DFT results

| crystal | space group | method | remark | net spin moment [μ_B/atom] |
|---|---|---|---|---|
| Tb3Cr3Te4 | R-3m | DFT-r2SCAN | 4f moments left out; the magnetic order is undecided | 0.0 |
| Sr<sub>2</sub>GaRuO<sub>6</sub> | Pm-3m, #221 | DFT-HSE06 | - | 0.1 |
| TiW<sub>2</sub>O<sub>7</sub> | Cmmm, #65 | r2SCAN+U+rVV10 | the magnetic order is undecided | 0.0 |
| CoInSn2 | Aea2 | DFT-r2SCAN | the magnetic order is undecided | 0.0 |
| Gd2IrO5 | P21/c | r2SCAN+rVV10 | the magnetic order is undecided | 0.1 |
| Zn<sub>2</sub>Ge<sub>4</sub>(NH<sub>3</sub>)<sub>4</sub>(CH<sub>3</sub>)<sub>4</sub>SeS<sub>7</sub> | P1, #1 | DFT-HSE06 | - | 0.0 |
| Fe<sub>7</sub>Ge | Im-3m, #229 | r2SCAN+rVV10 | - | 2.3 |
| Ti<sub>2</sub>GeWN<sub>6</sub> | Pna2<sub>1</sub>, #33 | DFT-r2SCAN | - | 0.0 |
| LiMn<sub>2</sub>Pd<sub>3</sub> | C2/m, #12 | DFT-r2SCAN | - | 0.8 |
| La<sub>2</sub>Ni<sub>2</sub>Se<sub>5</sub> | P4<sub>2</sub>/m, #84 | r2SCAN+rVV10 | - | 0.0 |
| YNiBO4 | Pnma | r2SCAN+U | - | 0.0 |
| CrVOI<sub>2</sub> | P4<sub>2</sub>/mmc, #131 | DFT-r2SCAN | the magnetic order is undecided | 0.2 |